Calculated properties

| formula | system | method | average hafnium bond length within a domain [Å] | average bond length of Hf at the domain wall [Å] | average Hf bond length at the saddle point of domain-wall motion [Å] |
|---|---|---|---|---|---|
| (010) 180° domain wall in orthorhombic Pca21 HfO2 | with the tetragonal pattern kept and the polar layers shifted by half a cell, strained across the polar axis by 0% along a and -1.5% along b | r2SCAN+rVV10 | 2.137 | 2.172 | 2.122 |